Simulation summary

At the r²SCAN+rVV10 level, La4GeAs2 (space group I-42d) shows an absorption of a small sphere in water (400 to 700 nm) of 14 μm²/μm³ and an absorption of a small sphere in water (700 to 1350 nm) of 6.9 μm²/μm³.